First-principles data

r²SCAN+U+rVV10 gives a (0001)-oriented surface of CaMo₂F₁₄ (calcium molybdenum fluoride) (No. 148) an ionisation energy I at the semilocal level of 10.51 eV and an electron affinity E_ea calculated with a semilocal XC functional of 6.44 eV.
r²SCAN+rVV10 predicts that the H₆Si₂C₂O₃(0001) surface (No. 150) has an ionisation energy I at the semilocal level of 6.98 eV and an electron affinity E_ea calculated with a semilocal XC functional of 1.24 eV.